Calculated properties

tetragonal zirconium silicide (Zr3Si) (P4_2/n), (130) face by r2SCAN+rVV10 => specific surface energy 2.14 J/m^2
tetragonal vanadium silicide (V5Si3) (I4/mcm), (100) face by PBEsol => vacuum work function 3.68 eV
full-Heusler MgPd2Sb by r2SCAN+rVV10 => density 8.83 g/cc, energy above the convex hull of competing phases 22 meV/atom, E_coh 3.97 eV per atom, DOS at EF 0.29 per eV per atom
tetragonal scandium iridium germanide (Sc5Ir4Ge10) (P4/mbm) by r2SCAN => volume 17.7 A^3/atom
hexagonal magnesium iron germanide (MgFe6Ge6) (P6/mmm), (10-11) face by r2SCAN => specific surface energy 1.37 J/m^2
Cu3Au-type HfIr3 by r2SCAN => shear modulus 168 GPa, elastic modulus 425 GPa
(102) defect chalcopyrite HgGa2Se4 surface, atoms: as cut, against: GaAs by band alignment (HSE06, as a correction to r2SCAN+rVV10) => HSE06 CBO vs. GaAs -0.34 eV, Ev(GaAs) − Ev at the HSE06 level 0.66 eV, minimum band offset relative to GaAs (HSE06) -0.34 eV
monoclinic strontium antimonide (SrSb2) (P2_1/m), (10-2) face by r2SCAN+rVV10 => specific surface energy 0.52 J/m^2